neodymium copper tin sulfide Nd₃CuSnS₇ (P6₃), (101̄0) slab, outermost layer half a plane of Cu, subsurface S, from the bulk band edges / r²SCAN (remark: 4f levels left out) / conduction band minimum below the vacuum level 3.68 eV
CaGe(PO₄)₂ (C2/c), (201̄) slab, outermost layer half a plane of CaO₂, subsurface 2 O, P, GeO₂, P, 2 O, CaO₂ and 2 O, from the bulk band edges / HSE06 / conduction band minimum below the vacuum level 2.74 eV
BaZn(CO₃)F₂ (P6₃/m), (101̄0) slab, outermost layer half a plane of Ba, subsurface O, from the bulk band edges / HSE06 / conduction band minimum below the vacuum level 0.09 eV
trigonal Cs₃Bi₂Br₉, (101̄0) slab, outermost layer half a plane of CsBr, subsurface 2 Br, from the bulk band edges / HSE06 / conduction band minimum below the vacuum level 3.24 eV